Computed values

diamond cubic Si (Fd-3m), Ir on Si's site, charge 0, spin 1/2, about C3v symmetry, nucleus: Si with 1 Ir at 2.34 Å and 3 Si at 2.35 Å, 2.34 Å from the atom with the most spin
functional: HSE06 hybrid DFT
remark: the isotropic part lacks core polarization
²⁹Si A-tensor principal component of least magnitude: -44.2 MHz
²⁹Si principal hyperfine coupling constant (intermediate in magnitude): -44.2 MHz
²⁹Si A-tensor eigenvalue of greatest magnitude: -110 MHz

4H-SiC (P63mc), interstitial N, 4H polytype, charge 0, spin 1/2, about Cs symmetry, nucleus: Si with 4 C at 1.87 to 1.89 Å, 3.09 Å from the atom with the most spin
functional: HSE06 hybrid DFT
remark: the isotropic part lacks core polarization
²⁹Si A-tensor principal component of least magnitude: -7.77 MHz
²⁹Si principal hyperfine coupling constant (intermediate in magnitude): -7.98 MHz
²⁹Si A-tensor eigenvalue of greatest magnitude: -9.95 MHz

beta-silicon nitride, (Va_N + Va_Si) complex, charge 0, spin 1/2, on the N site with 3 Si at a mean 1.73 Å, about Cs symmetry, nucleus: Si with 4 N at 1.62 to 1.78 Å, 3.39 Å from the atom with the most spin, mean of 2 alike
functional: HSE06 hybrid DFT
remark: the isotropic part lacks core polarization
²⁹Si A-tensor principal component of least magnitude: 2.79 MHz
²⁹Si principal hyperfine coupling constant (intermediate in magnitude): 3.61 MHz
²⁹Si A-tensor eigenvalue of greatest magnitude: 4.05 MHz

alpha-quartz silica, point defect Au_Si, charge +1, spin 1, about C1 symmetry, nucleus: Si with 4 O at 1.60 to 1.67 Å, 3.2 Å from the atom with the most spin, mean of 2 alike
functional: HSE06 hybrid DFT
remark: the isotropic part lacks core polarization
²⁹Si A-tensor principal component of least magnitude: 7.28 MHz
²⁹Si principal hyperfine coupling constant (intermediate in magnitude): 7.83 MHz
²⁹Si A-tensor eigenvalue of greatest magnitude: 8.28 MHz

sinoite (disilicon dinitride oxide), (P_Si + H_i) complex, charge +1, spin 1/2, about C1 symmetry, nucleus: Si with 1 O at 1.62 Å and 3 N at 1.72 to 1.74 Å, 2.82 Å from the atom with the most spin
functional: HSE06 hybrid DFT
remark: this charge is never the stable one; the isotropic part lacks core polarization
²⁹Si A-tensor principal component of least magnitude: -1.01 MHz
²⁹Si principal hyperfine coupling constant (intermediate in magnitude): -1.05 MHz
²⁹Si A-tensor eigenvalue of greatest magnitude: -2.69 MHz

zincblende SiGe, (Va_Ge + Va_Si) complex, an ordered alloy, charge +1, spin 1/2, about Cs symmetry, nucleus: Si with 4 Ge at 2.39 to 2.43 Å, 3.92 Å from the atom with the most spin, mean of 2 alike
functional: HSE06 hybrid DFT
remark: the isotropic part lacks core polarization
²⁹Si A-tensor principal component of least magnitude: -9.79 MHz
²⁹Si principal hyperfine coupling constant (intermediate in magnitude): -10.3 MHz
²⁹Si A-tensor eigenvalue of greatest magnitude: -12.5 MHz